{"formula": "TaN", "sg": "Fm-3m", "case": "free-standing 0.59 nm diameter [110] nanowire, 8 atoms per repeat, as Ta4N4", "xc": "RPBE on rescaled r2SCAN geometries", "remark": "this method missed its lab check on elements' work functions", "work function Φ [eV]": 3.85}